Calculated properties

According to r²SCAN, Ca5AuSi2 (I4/mcm) has a DOS at the Fermi level of 0.50 per eV per atom.
According to r2SCAN+rVV10, BaICl (Pnma) has an I quadrupolar coupling constant CQ (absolute value) of 118 MHz, a highest I NQR frequency of 35.4 MHz, a Vzz(Cl) of 1.12 ×10²¹ V/m², a quadrupole asymmetry parameter for chlorine of 0.10, a Cl quadrupolar coupling constant CQ (absolute value) of 2.21 MHz and a highest Cl NQR frequency of 1.11 MHz.